Simulation summary

Calculations on the (110) surface of B2 TiCo (film thickness 10.5 Å) with PBEsol yield a density of states within about 0.2 eV of the Fermi level of 0.921 states/eV per atom, a spin polarisation near the Fermi level of 13.34 % and a largest spin moment on one atom of 0.538 μB.

Calculations on a two-dimensional crystal of 3R-tantalum disulphide (R3m) (1 ML) with PBE+D3(BJ) yield a formation energy of -1.1 eV/atom.

With PBEsol, we obtain for FeCoNiAl (P4mm) a lattice constant a of 2.877 Å, a lattice constant c of 5.521 Å, a density of 7.282 g/cm³, a mean distance to the nearest neighbour of 2.439 Å and a shortest distance between two atoms of 2.415 Å.

With LDA, we obtain for ordered LiAl0.25Ga0.75C (P-43m) a calculated band gap of 1.1 eV.

Calculations on TiMo3N4 (P6_3/mmc) with r²SCAN yield a density of states within about 0.4 eV of the Fermi level of 0.445 states/eV per atom.

Calculations on the (001) surface of Ta2NbSi6 (C222) (film thickness 19.8 Å) with rev-vdW-DF2 yield a work function of 4.6 eV.

With optB88-vdW, we obtain for a two-dimensional crystal of ordered WS0.5Se1.5 (Pmc2_1) (layer count 2) (remark: doubtful) an ionization energy of 5.5 eV.

Calculations on a Ta-for-W substitution in ordered W0.5Mo0.5Te2 (P-6m2) (-1.6% biaxial strain in the (0001) plane, 1/4 doping) with rev-vdW-DF2 yield a lattice constant a of 3.478 Å, a lattice constant c of 14.27 Å, a mean distance from the doped site to its 6 nearest neighbours of 2.784 Å and a change in volume per atom of 0.442 %.

With PBE, we obtain for Tl2Ti2AsPSe10 (Cm) a volume of 31 Å³/atom.

With LDA, we obtain for BiSbTe3 (R3m) (remark: doubtful: the gap is so narrow that the bands may be crossed or inverted) a calculated band gap of 0.0 eV.

Calculations on Ta substituting for W (site 1 of 2) in TiW4Ru5 (P4/mmm) (12.5% Ta) with MS2 yield a density of states within about 0.4 eV of the Fermi level of 0.847 states/eV per atom.

With LDA, we obtain for AlBN2 (P-4m2) (under -1.2% of biaxial strain in the (001) plane) a lattice constant a of 2.743 Å and a lattice constant c of 4.134 Å.

Calculations on a two-dimensional crystal of ordered GaTe0.5Se0.5 (R3m) (1 ML) with PBE+D3(BJ) yield a mean distance to the nearest neighbour of 2.514 Å, a height between the outermost atoms of 4.909 Å and a lattice constant a of 3.929 Å.

Calculations on a neutral vacant Zn site (site 6 of 7) in ZnS (zinc(II) sulfide) (Cm) (Zn-rich case, periodic cell with 42 atoms) with PBEsol yield a formation energy of 4.1 eV.

With HSEsol, we obtain for a two-dimensional crystal of Sb2Te3 (antimony tritelluride) an ionization energy of 5.4 eV.

With PBE, we obtain for a W-for-Nb substitution in Ta2NbN3 (P-6) (site fraction 1/6) a lattice constant a of 5.229 Å, a lattice constant c of 2.920 Å, a mean distance from the doped site to its 6 nearest neighbours of 2.157 Å and a change in volume per atom of -0.304 %.